First-principles data

At the PBEsol level, ZnCdC2O6 (space group R-3) shows a calculated density of 4.773 g/cc, a mean nearest-neighbor separation of 1.475 Å, a length of lattice vector a of 4.804 Å, a unit cell dimension c of 15.55 Å, a mean bond length at the Cd site for 6-fold coordination of 2.304 Å and a mean bond length at the Zn site for 6-fold coordination of 2.097 Å. At the PBEsol level, In4Ga2As3Sb3 (space group C2) shows a calculated density of 5.628 g/cc, a mean nearest-neighbor separation of 2.578 Å, a length of lattice vector a of 18.40 Å, a unit-cell parameter b of 6.186 Å, a unit cell dimension c of 6.162 Å and a β (conventional cell) of 90.40 degrees. According to r²SCAN, Cd2H3F (space group Pn-3m) has a calculated density of 5.850 g/cc, a mean nearest-neighbor separation of 2.249 Å, a length of lattice vector a of 5.194 Å, a mean bond length at the F site for 4-fold coordination of 2.249 Å and a mean bond length at the H site for 4-fold coordination of 2.249 Å. According to r²SCAN, Y2InCu (space group P4/mmm) has a calculated density of 6.129 g/cc, a mean nearest-neighbor separation of 3.153 Å, a mean bond length at the Cu site for 8-fold coordination of 3.153 Å and a mean bond length at the In site for 8-fold coordination of 3.153 Å. According to rev-vdW-DF2, Cr2TaNbSe8 (space group Pm) has a calculated density of 6.486 g/cc, a mean nearest-neighbor separation of 2.516 Å, a length of lattice vector a of 5.945 Å, a unit-cell parameter b of 3.483 Å, a unit cell dimension c of 12.48 Å and a β (conventional cell) of 90.07 degrees. At the PBEsol level, TiNbB4 (space group Immm) shows a calculated density of 5.822 g/cc, a mean nearest-neighbor separation of 1.972 Å, a length of lattice vector a of 3.060 Å, a unit-cell parameter b of 5.303 Å, a unit cell dimension c of 6.469 Å and a mean bond length at the Ti site for 12-fold coordination of 2.392 Å. According to LDA, Ga5Al3N3Sb3As2 (space group P3m1) has a calculated density of 5.272 g/cc, a mean nearest-neighbor separation of 2.199 Å, a length of lattice vector a of 3.760 Å, a unit cell dimension c of 25.39 Å, a mean bond length at the As site for 4-fold coordination of 2.381 Å and a mean bond length at the Sb site for 4-fold coordination of 2.561 Å. According to PBEsol, Cd6Se5S (space group P31m) has a calculated density of 5.537 g/cc, a mean nearest-neighbor separation of 2.587 Å, a length of lattice vector a of 7.398 Å, a unit cell dimension c of 6.968 Å, a mean bond length at the Se site for 4-fold coordination of 2.632 Å and a mean bond length at the S site for 4-fold coordination of 2.531 Å. According to PBE, Ta9FeCoS6 (space group P-6) (remark: doubtful) has a calculated density of 10.47 g/cc, a mean nearest-neighbor separation of 2.466 Å, a length of lattice vector a of 10.32 Å, a unit cell dimension c of 3.326 Å, a mean bond length at the Co site for 6-fold coordination of 2.483 Å and a mean bond length at the Fe site for 6-fold coordination of 2.482 Å. According to PBE, Ga2AlInO6 (space group R3) has a calculated density of 6.042 g/cc, a mean nearest-neighbor separation of 1.950 Å, a mean bond length at the Al site for 6-fold coordination of 1.959 Å and a mean bond length at the In site for 6-fold coordination of 2.196 Å. At the PBEsol level, La4AgAuCu2Se8 (space group P2) shows a calculated density of 7.195 g/cc, a mean nearest-neighbor separation of 2.594 Å, a length of lattice vector a of 7.576 Å, a unit-cell parameter b of 6.426 Å, a unit cell dimension c of 7.676 Å and a β (conventional cell) of 90.22 degrees. According to r²SCAN, SiC3 (space group Cm) has a calculated density of 3.148 g/cc, a mean nearest-neighbor separation of 1.621 Å, a length of lattice vector a of 10.02 Å, a unit-cell parameter b of 2.890 Å, a unit cell dimension c of 4.703 Å and a β (conventional cell) of 96.50 degrees. At the PBE level, tetralithium orthosilicate (space group Cmcm) shows a calculated density of 2.397 g/cc, a mean nearest-neighbor separation of 1.789 Å, a length of lattice vector a of 7.617 Å, a unit-cell parameter b of 7.348 Å, a unit cell dimension c of 5.932 Å and a mean bond length at the Si site for 4-fold coordination of 1.661 Å. As measured, Li4SiO4 (P21/m) has a density of 2.39 g/cm³ (theoretical density). At the PBEsol level, β-molybdic oxide shows a calculated density of 4.487 g/cc, a length of lattice vector a of 5.286 Å, a unit-cell parameter b of 5.192 Å, a unit cell dimension c of 7.767 Å, a β (conventional cell) of 91.37 degrees and a mean bond length at the Mo site for 6-fold coordination of 1.935 Å. Experimentally, MoO3 (Pnma) has a density of 4.696 g/cm³ (299 K). At the r²SCAN level, WMoS3O (space group Amm2) shows a calculated density of 6.648 g/cc, a mean nearest-neighbor separation of 2.205 Å, a length of lattice vector a of 3.143 Å, a unit-cell parameter b of 8.311 Å, a unit cell dimension c of 7.497 Å and a mean bond length at the O site for 3-fold coordination of 2.078 Å. According to PBE, InGa2AlSb3As (space group Cm) has a calculated density of 4.989 g/cc, a mean nearest-neighbor separation of 2.627 Å, a length of lattice vector a of 14.61 Å, a unit-cell parameter b of 4.392 Å, a unit cell dimension c of 7.602 Å and a β (conventional cell) of 100.0 degrees. At the rev-vdW-DF2 level, Pt4SSe4Te3 (space group Pm) shows a calculated density of 9.733 g/cc, a mean nearest-neighbor separation of 2.582 Å, a length of lattice vector a of 6.445 Å, a unit-cell parameter b of 3.782 Å, a unit cell dimension c of 10.61 Å and a β (conventional cell) of 94.30 degrees. According to PBEsol, C2Si3 (space group Cm) has a calculated density of 3.072 g/cc, a mean nearest-neighbor separation of 1.817 Å, a length of lattice vector a of 10.43 Å, a unit-cell parameter b of 2.740 Å, a unit cell dimension c of 9.225 Å and a β (conventional cell) of 117.3 degrees. At the PBE level, GeSc2SeS3 (space group Imm2) shows a calculated density of 3.677 g/cc, a mean nearest-neighbor separation of 2.513 Å, a length of lattice vector a of 5.336 Å, a unit-cell parameter b of 5.362 Å, a unit cell dimension c of 10.66 Å and a mean bond length at the Se site for 4-fold coordination of 2.683 Å. According to PBEsol, Al4HfZrC5 (space group R3m) has a calculated density of 5.602 g/cc, a mean nearest-neighbor separation of 2.080 Å, a length of lattice vector a of 3.321 Å, a unit cell dimension c of 40.75 Å, a mean bond length at the Zr site for 6-fold coordination of 2.355 Å and a mean bond length at the Hf site for 6-fold coordination of 2.337 Å. At the PBE level, NaAgPdH4 (space group I-4m2) shows a calculated density of 4.892 g/cc, a mean nearest-neighbor separation of 1.870 Å, a length of lattice vector a of 5.156 Å, a unit cell dimension c of 6.162 Å, a mean bond length at the Na site for 8-fold coordination of 2.392 Å and a mean bond length at the Ag site for 8-fold coordination of 2.392 Å. According to PBE, Ba2CaHf2ZrO9 (space group Amm2) has a calculated density of 6.852 g/cc, a mean nearest-neighbor separation of 2.203 Å, a length of lattice vector a of 4.174 Å, a unit-cell parameter b of 5.911 Å, a unit cell dimension c of 17.82 Å and a mean bond length at the Hf site for 6-fold coordination of 2.092 Å. According to PBE, Li4MgBi3 (space group I4/mmm) has a calculated density of 6.085 g/cc, a mean nearest-neighbor separation of 3.163 Å, a length of lattice vector a of 6.568 Å, a unit cell dimension c of 8.589 Å, a mean bond length at the Bi site for 12-fold coordination of 3.203 Å and a mean bond length at the Mg site for 12-fold coordination of 3.203 Å. At the PBE level, Ge3Sn2SiN8 (space group Pm) shows a calculated density of 5.176 g/cc, a mean nearest-neighbor separation of 1.851 Å, a length of lattice vector a of 8.220 Å, a unit-cell parameter b of 3.192 Å, a unit cell dimension c of 8.243 Å and a β (conventional cell) of 117.9 degrees.